Within HSE06, with r2SCAN's spin-orbit correction, Mo1 O3 in P2/c, no. 13 (wavelength: 355, thickness: 2000, diameter: 50, bias: 3, gap: HSE06, bands: semilocal) is found to have a calculated photodiode E_g of 3.10 eV. Within HSE06, with r2SCAN's spin-orbit correction and a shift set by hand, Bi12 O20 Sn1 in I23, no. 197 (wavelength: 248, thickness: 2000, diameter: 50, bias: 3, gap: HSE06, bands: semilocal, shift: 1.48) (remark: with an input set by hand) is found to have a calculated photodiode E_g of 4.81 eV. Ga2 O5 Pb1 in C2/c, no. 15 (wavelength: 355, thickness: 2000, diameter: 80, bias: 5, gap: HSE06, bands: semilocal, shift: 0.54) was studied in HSE06, with r2SCAN's spin-orbit correction and a shift set by hand (remark: with an input set by hand), where its calculated photodiode E_g equals 2.95 eV. Within HSE06, with r2SCAN's spin-orbit correction, Ga1 In1 Se3 in Cm, no. 8 (wavelength: 850, thickness: 800, diameter: 10, bias: 2.8, gap: HSE06, bands: hse06) is found to have a calculated photodiode E_g of 1.30 eV. Within HSE06, without spin-orbit coupling, Ca1 O1 in P63/mmc, no. 194 (wavelength: 193, thickness: 2000, diameter: 50, bias: 3, gap: HSE06, bands: semilocal) is found to have a calculated photodiode E_g of 5.30 eV. cubic ZnIn2S4 in Fd-3m, no. 227 (wavelength: 355, thickness: 2000, diameter: 50, bias: 3, gap: HSE06, bands: semilocal) was studied in HSE06, with r2SCAN's spin-orbit correction, where its calculated photodiode E_g equals 2.39 eV. Cu1 Li2 Sb1 in F-43m, no. 216 (wavelength: 650, thickness: 1000, diameter: 30, bias: 2, gap: HSE06, bands: semilocal) was studied in HSE06, with r2SCAN's spin-orbit correction, where its calculated photodiode E_g equals 0.78 eV. Within HSE06, with r2SCAN's spin-orbit correction, Mg1 N2 Sn1 in P21/c, no. 14 (wavelength: 470, thickness: 500, diameter: 20, bias: 1.2, gap: HSE06, bands: semilocal) is found to have a calculated photodiode E_g of 2.21 eV.